Computed values

In2Al3GaAs6 [C2] was studied in HSE03 (remark: doubtful: it includes the strain energy of another functional's geometry), where its E_mix (ref. InGa2As3 and InAl2As3, both I-4m2) equals 1.023 meV per atom.

Within HSE03, In2AlGa3As6 [C2] (remark: doubtful: it includes the strain energy of another functional's geometry) is found to have an E_mix (ref. InGa2As3 and InAl2As3, both I-4m2) of 1.169 meV per atom.